With MACE-MPA-0 (machine-learned potential), we obtain for TiN (Pm-3m) an enthalpy of formation of -0.89 eV atom⁻¹. When TiN (fcc metal lattice, Fm-3m) is measured, the formation enthalpy is -337.9 kJ/mol (298 K).

With rev-vdW-DF2, we obtain for PdGeS2Se (#12) (+1.5% equibiaxial strain in (010), other strain components zero) a direction-averaged hole mass mh (harmonic mean) of 1.276 m₀, a strain energy per atom of 1.039 meV atom⁻¹ and a mean in-plane stress (negative in compression) of 0.581 GPa.

Calculations on Zr2GeSiO8 (I-4) with PBEsol yield an electron effective mass m* of 1.60 m₀.

Calculations on Zr5Cu2In (#139) (in the unit cell of Zr5Cu2Al) with PBEsol yield a density of states within about 0.2 eV of the Fermi energy of 0.801 states/eV per atom.